Calculated properties

trigonal TaWMo intermetallic [P3m1], Mo_Ta^{×}, 27-atom supercell, elemental reference states by PET-OMat-S (machine-learned potential) => formation energy E_f 0.02 eV
tetragonal potassium gold fluoride KAuF4 [I4/mcm], Au_K^{×}, 24-atom supercell, elemental reference states by SevenNet-l3i5 (machine-learned potential) => formation energy E_f 5.92 eV
monoclinic ordered LuTa0.5Nb0.5O4 [P2], V_O^{×} (site 1 of 4), 24-atom supercell, elemental reference states by LAK (remark: doubtful: it includes the strain energy of another functional's geometry) => formation energy E_f 6.35 eV
trigonal tantalum niobium carbide Ta2NbC3 [P-3m1], V_Nb^{×}, 24-atom supercell, elemental reference states by DFT-LDA (remark: doubtful: it includes the strain energy of another functional's geometry) => formation energy E_f 4.85 eV
tetragonal Ag3Br2Cl2Na [P4mm], V_Cl^{×} (next to 5 Ag and 1 Na), 32-atom supercell, elemental reference states by GGA-PBE => formation energy E_f 2.03 eV
orthorhombic AsCuH2O4 [Pna2_1], V_H^{×} (site 2 of 2), 32-atom supercell, elemental reference states by SevenNet-l3i5 (machine-learned potential) => formation energy E_f 0.50 eV
Ni [Fm-3m], neutral H interstitial, 27-atom cell, from the pure elements by MACE-MPA-0 (machine-learned potential) => formation energy E_f 0.00 eV
orthorhombic FK2O3P [Pnma], V_K^{×} (7-fold site), 28-atom supercell, elemental reference states by optB86b-vdW (remark: doubtful: it includes the strain energy of another functional's geometry) => formation energy E_f 5.34 eV
trigonal Al3NP2 [P3m1], Li_i^{×}, 24-atom supercell, elemental reference states by PBE+D3 (remark: doubtful: it includes the strain energy of another functional's geometry) => formation energy E_f -0.35 eV
trigonal PtCu3Al6 intermetallic [P3m1], Al_Cu^{×} (site 2 of 3), 30-atom supercell, elemental reference states by rev-vdW-DF2 (remark: doubtful: it includes the strain energy of another functional's geometry) => formation energy E_f 1.54 eV
YScTa2O8 [P2], neutral O vacancy (next to 2 Ta and 1 Y), 24-atom cell, from the pure elements by GGA-PBEsol => formation energy E_f 5.98 eV
orthorhombic ordered W0.75Mo0.25S2 [Pmm2], S_W^{×} (site 1 of 3), 24-atom supercell, elemental reference states by PBE+D3(BJ) => formation energy E_f 5.73 eV
AlB2-type TiB2 [P6/mmm], neutral Ti vacancy, 24-atom cell, Ti-rich by MACE-MPA-0 (machine-learned potential) => formation energy E_f 5.08 eV
trigonal indium gallium nitride In2GaN3 [P3m1], V_N^{×} (site 1 of 6), 36-atom supercell, elemental reference states by DFT-LDA => formation energy E_f 1.88 eV
tetragonal Ga2S2Te [I4_1md], V_Te^{×}, 40-atom supercell, elemental reference states by GGA-PBE => formation energy E_f 2.01 eV
cubic ordered Al0.75Ga0.25P [P-43m], V_P^{×}, 32-atom supercell, elemental reference states by r2SCAN+D4 => formation energy E_f 4.67 eV
Ge3Si7 [P1], neutral H interstitial, 30-atom cell, Ge-rich by r²SCAN (remark: doubtful: it includes the strain energy of another functional's geometry) => formation energy E_f 1.61 eV
MgZn3O4 [P3m1], neutral O vacancy (site 3 of 4), 32-atom cell, from the pure elements by PBE+D3(BJ) (remark: doubtful: it includes the strain energy of another functional's geometry) => formation energy E_f 5.39 eV
polar orthorhombic HfO2 [Pca2_1], H_i^{×}, 24-atom supercell, Hf-rich conditions by optB88-vdW (remark: doubtful: it includes the strain energy of another functional's geometry) => formation energy E_f 2.93 eV
tetragonal ordered KTa0.5Nb0.5O3 [P4/mmm], O_i^{×}, 30-atom supercell, elemental reference states by DFT-LDA => formation energy E_f 4.41 eV
LiNiAl2 [Fm-3m], neutral Li vacancy, 32-atom cell, from the pure elements by AM05 (remark: doubtful: it includes the strain energy of another functional's geometry) => formation energy E_f 0.45 eV
ZrTi2N3 [P-3m1], neutral B interstitial, 24-atom cell, from the pure elements by GGA-PBEsol => formation energy E_f 4.46 eV
4H-Ge [P6_3/mmc], V_Ge^{×} (site 2 of 2), 32-atom supercell, elemental reference states by GGA-PBE (remark: doubtful) => formation energy E_f 2.16 eV
monoclinic copper phosphide CuP2 [P2_1/c], Cu_i^{×}, 24-atom supercell, P-rich conditions by PBE+D3(BJ) (remark: doubtful: it includes the strain energy of another functional's geometry) => formation energy E_f 1.66 eV
hexagonal palladium bismuth antimonide Pd2BiSb [P-6m2], Sb_i^{×}, 32-atom supercell, elemental reference states by GGA-PBE => formation energy E_f 1.62 eV
LiRhAl2 [I4/mmm], neutral Rh vacancy, under +2% of biaxial strain in the (001) plane, 32-atom cell, from the pure elements by PET-OMat-S (machine-learned potential) => formation energy E_f 2.87 eV
fluorite-type Cl2Sr [Fm-3m], V_Sr^{×}, 24-atom supercell, Sr-rich conditions by LAK (remark: doubtful: it includes the strain energy of another functional's geometry) => formation energy E_f 11.32 eV
monoclinic BiSb3Se3Te3 [Pm], Bi_i^{×}, 40-atom supercell, elemental reference states by PBE+D3(BJ) (remark: doubtful) => formation energy E_f 2.08 eV
rhombohedral PbSe2SnTe [R3m], Pb_Sn^{×}, 35-atom supercell, elemental reference states by r²SCAN (remark: doubtful: it includes the strain energy of another functional's geometry) => formation energy E_f 0.06 eV
tetragonal ordered Hf0.5Zr0.25Ti0.25O2 [I-4], Hf_Ti^{×}, 48-atom supercell, elemental reference states by AM05 (remark: doubtful: it includes the strain energy of another functional's geometry) => formation energy E_f -1.10 eV
orthorhombic CGe2Si2Sn [Imm2], Ge_Sn^{×}, 30-atom supercell, elemental reference states by MACE-MPA-0 (machine-learned potential) (remark: doubtful: it relaxed to a cell whose proportions differ from the given one's by over 8%) => formation energy E_f 0.02 eV
cubic Ag [Fm-3m], N_i^{×}, 27-atom supercell, elemental reference states by GGA-PBE (remark: doubtful) => formation energy E_f 3.13 eV